First-principles data

According to r2SCAN + SOC, NiPt2Cu2 (space group C2/m) has a magnetic anisotropy constant of 1.35 MJ/m³, a magnetic anisotropy energy of 0.55 meV per magnetic atom, a magnetic anisotropy field of 16 T and a bound on the energy product of 9 kJ/m³.
According to r2SCAN + SOC, Y2MnZnC (space group #123) has a magnetic anisotropy constant of -0.43 MJ/m³ and a magnetic anisotropy energy of -0.25 meV per magnetic atom.